Formula; Space group; Case; Functional; Result
Ba₂Ga₃Al₄Ge; P-4m2, No. 115; +4.5% biaxial strain in the (001) plane, other dimensions held; r²SCAN+SOC; "density of states within about 0.2 eV of the Fermi level 0.263 states/eV per atom; energy relative to the unstrained cell 34.18 meV/atom; mean in-plane stress, positive in tension 4.731 GPa"
Zr₇Mo; I4/mmm, No. 139; -; EAM (force field); lowest optical phonon at the zone centre (negative if imaginary) 32.27 cm⁻¹
Ir2RhCu21; P2/m; -; PET-OMat-S (machine-learned potential); bulk modulus 160 GPa
SnZrO₃; P4mm, No. 99; +0.5% uniaxial strain along [110]; PBEsol; electron effective mass 0.33 electron masses